Q: What does r2SCAN+rVV10//rev-vdW-DF2 give for surface-bound Al(N(CH$_{3}$)$_{2}$)Cl$_{2}$ on CoAl (110), Al/Co-terminated (remark: the same calculation in rev-vdW-DF2 missed its lab check on binding energies; some starts fell apart, so it may be short-lived; the slab's lower magnetic state isn't used)?
A: The harmonic free energy of adsorption at 10 Pa (200 °C) is -1.11 eV, the harmonic free energy of adsorption at 10 Pa (300 °C) is -0.82 eV and the harmonic free energy of adsorption at 10 Pa (400 °C) is -0.54 eV.

Q: What does optB88-vdW//rev-vdW-DF2 give for AlH(CH$_{3}$)$_{2}$ adspecies on the Al termination of RuAl(100) (remark: the same calculation in rev-vdW-DF2 missed its lab check on binding energies)?
A: The harmonic free energy of adsorption at 10 Pa (200 °C) is -0.53 eV, the harmonic free energy of adsorption at 10 Pa (300 °C) is -0.24 eV and the harmonic free energy of adsorption at 10 Pa (400 °C) is 0.05 eV.

Q: What does r2SCAN+rVV10//rev-vdW-DF2 give for Ru(Me-amd)2(CO)2 adsorbed on Ru(10-15) (Me-amd: N,N'-dimethylacetamidinate) (remark: the same calculation in rev-vdW-DF2 missed its lab check on binding energies; some starts fell apart, so it may be short-lived)?
A: The harmonic free energy of adsorption at 10 Pa (200 °C) is -4.41 eV, the harmonic free energy of adsorption at 10 Pa (300 °C) is -3.97 eV and the harmonic free energy of adsorption at 10 Pa (400 °C) is -3.54 eV.

Task: estimate the RPBE//rev-vdW-DF2 result for HCN adsorbed on the Al/Ni-terminated NiAl(110) surface (remark: the same calculation in rev-vdW-DF2 missed its lab check on binding energies).
Answer: harmonic free energy of adsorption at 10 Pa (200 °C) 0.81 eV, harmonic free energy of adsorption at 10 Pa (300 °C) 1.07 eV and harmonic free energy of adsorption at 10 Pa (400 °C) 1.32 eV

Task: estimate the rev-vdW-DF2 result for HCN/C54-TiSi$_{2}$(111) (Si-terminated) (remark: this method missed its lab check on binding energies).
Answer: harmonic free energy of adsorption at 10 Pa (200 °C) -0.39 eV, harmonic free energy of adsorption at 10 Pa (300 °C) -0.13 eV and harmonic free energy of adsorption at 10 Pa (400 °C) 0.13 eV

Q: What does optB88-vdW//rev-vdW-DF2 give for CH$_{3}$NCCH$_{2}$ adspecies on the Si termination of CoSi$_{2}$(111) (remark: the same calculation in rev-vdW-DF2 missed its lab check on binding energies)?
A: The harmonic free energy of adsorption at 10 Pa (200 °C) is -0.83 eV, the harmonic free energy of adsorption at 10 Pa (300 °C) is -0.54 eV and the harmonic free energy of adsorption at 10 Pa (400 °C) is -0.25 eV.

Task: estimate the optB88-vdW//rev-vdW-DF2 result for SiBrCl3 adsorbed on Si-terminated tetragonal WSi2(112) (remark: the same calculation in rev-vdW-DF2 missed its lab check on binding energies).
Answer: harmonic free energy of adsorption at 10 Pa (200 °C) 0.70 eV, harmonic free energy of adsorption at 10 Pa (300 °C) 0.95 eV and harmonic free energy of adsorption at 10 Pa (400 °C) 1.19 eV

Task: estimate the optB88-vdW//rev-vdW-DF2 result for surface-bound MoO$_{2}$Cl$_{2}$ on silicon-terminated tetragonal MoSi$_{2}$(112) (remark: the same calculation in rev-vdW-DF2 missed its lab check on binding energies; some starts fell apart, so it may be short-lived).
Answer: harmonic free energy of adsorption at 10 Pa (200 °C) -1.59 eV, harmonic free energy of adsorption at 10 Pa (300 °C) -1.31 eV and harmonic free energy of adsorption at 10 Pa (400 °C) -1.02 eV